Simulation summary

Ir₃Cr [Pm-3m] by WC => electronic density of states near the Fermi level (within about 0.4 eV) 0.753 states/eV per atom, DOS spin polarization near EF 35.43 %, maximum site-projected spin moment 1.555 Bohr magnetons
ZrTiPt2Ni2Cd2 [P-4m2], 1 + 1 superlattice by AM05 => electronic density of states near the Fermi level (within about 0.4 eV) 0.743 states/eV per atom
InSmTeSe [R3m], superlattice period 1 + 1 by PBEsol+SOC => electronic density of states near the Fermi level (within about 0.4 eV) 2.142 states/eV per atom, maximum site-projected spin moment 5.322 Bohr magnetons, maximum absolute m_orb over all atomic sites 2.136 Bohr magnetons
HgCu2SbSe2S2 [Fmm2], 1 + 1 superlattice by WC (remark: doubtful: the average over energy may be far from the value at the Fermi level itself, and can even change the other way) => electronic density of states near the Fermi level (within about 0.4 eV) 0.333 states/eV per atom
Ni₂MnHf₂ [Immm] by N12 (remark: doubtful: it relaxed to a cell whose proportions differ from the given one's by over 8%) => electronic density of states near the Fermi level (within about 0.4 eV) 1.086 states/eV per atom, DOS spin polarization near EF -8.47 %, maximum site-projected spin moment 1.939 Bohr magnetons
ordered Hf₀.₅Ti₀.₅Ge₂ [Amm2] by PBEsol => electronic density of states near the Fermi level (within about 0.4 eV) 0.355 states/eV per atom
AgPtB [P-6m2], 2 + 2 superlattice by AM05 => electronic density of states near the Fermi level (within about 0.4 eV) 0.300 states/eV per atom
FeWSc [Imma] by v2-sregTM => electronic density of states near the Fermi level (within about 0.4 eV) 0.752 states/eV per atom, DOS spin polarization near EF -4.42 %, maximum site-projected spin moment 0.960 Bohr magnetons